r2SCAN+rVV10 gives RuO4 adsorbed on a full inhibitor layer of butylphosphonic acid (bound by BuPO3H2 + OH* → PC4H10O3* + H2O; 3.4 per nm²), less one molecule per cell, on a-SiO₂ with an OH site density of 4.1 sites/nm² (A = 1.45 nm² per cell) (remark: one patch of a glass that a learned potential made; the slab has a lower form) a closest approach of the molecule's Ru to any surface O atom of 3.29 Å, an elevation of the precursor's Ru above the highest non-hydrogen atom of the undisturbed layer of -4.6 Å and a q_Bader of the adsorbed molecule of -0.05 e.